DFT results

hexagonal TiVInC (space group No. 186); GGA-PBEsol; bulk elastic modulus 142 GPa
monoclinic InGaSe3 (space group No. 9); GGA-PBEsol; average volume per atom 26.5 Å^3/atom
orthorhombic NbFeP(010) surface (space group No. 62), 5.3 Å slab; PBEsol+DMFT; maximum dynamically screened moment of a d shell in the paramagnetic state 0.962 Bohr magnetons; largest instantaneous d-shell magnetic moment 1.960 Bohr magnetons; quasiparticle mass enhancement factor m*/mb 1.859
orthorhombic Hg2SeTe(100) surface (space group No. 31), 9.0 Å slab; HSE; calculated band-gap energy 1.31 eV
cubic V2CrMn(110) surface (space group No. 225), 6.1 Å slab; HISS; calculated band-gap energy 0.00 eV
rhombohedral NaZr2AsTe2(11-20) surface (space group No. 166), 7.9 Å slab; GGA-PBEsol; surface energy σ 0.86 J/m2
monoclinic K2Li4LuScSb4 (space group No. 12); PET-OMat-S (machine-learned potential); shear modulus (VRH average) 18.46 GPa; VRH Young's modulus 44.65 GPa; highest zone-center phonon frequency of the computed cell 421.9 1/cm; mixing energy relative to KLi2LuSb2 and KLi2ScSb2 in the P-3m1 structure 1.179 meV/atom; ν (Hill average) 0.210; longitudinal acoustic velocity (polycrystalline average) 3.443 km/s
tetragonal NbRu5Al4(110) surface (space group No. 123), 4.3 Å slab; PET-OMAD-S (machine-learned potential); surface energy σ 2.40 J/m2
HgZn3SSe3 (space group P1), Cl substituting for Se (next to 4 Zn), 1 in 12; r²SCAN (remark: doubtful: the cells may differ in a second way, such as a distortion that only some of them made, so their differences needn't come from the stated change); mean dopant-site bond length (CN = 4) 2.755 Å
La2ScIr4Ga3 (space group C222), Ru substituting for Ir (site 3 of 3), 1 in 12; HSE; D(E) averaged from about 0.4 eV below to about 0.4 eV above EF 0.420 states/eV per atom
hexagonal TiNbSi(10-10) surface (space group No. 189), 5.9 Å slab; HISS+SOC (remark: doubtful: it includes the strain energy of another functional's geometry); surface energy σ 2.93 J/m2
rhombohedral Mg5Y(10-10) surface (space group No. 155), 9.6 Å slab; vdW-DF-C09 (remark: doubtful: it includes the strain energy of another functional's geometry); surface energy σ 1.05 J/m2
paramontroseite VO2 (space group Pnma), (100) surface, 4.6 Å film; WC; WF 5.40 eV; vs measured: VO2 (P21/c): work function 4.81 eV
Ta3Nb4Co6 (space group R-3m), (10-11) surface, 4.2 Å film; GGA-PBEsol; D(E) averaged from about 0.2 eV below to about 0.2 eV above EF 1.354 states/eV per atom; spin polarization P close to the Fermi level -0.65 %; maximum local spin moment 0.640 Bohr magnetons
tetragonal Ti2PdZn (space group No. 139); GGA-PBEsol; lowest optical phonon frequency at Γ (imaginary shown as negative) 133.9 1/cm
monoclinic In7GaAs4Sb4 (space group No. 6), point defect Se(As) (site 4 of 4), 1 out of 8; GGA-PBEsol (remark: doubtful); substitution energy -0.40 eV